Simulation summary

r2SCAN predicts that a neutral iron monovacancy in tulameenite (CuPt2Fe) (Fe-rich) has a formation energy of 1.29 eV.

r2SCANh gives K24Ir8O33 (Fmm2) (remark: the magnetic order is undecided) a net magnetization of 0.06 μ_B/atom.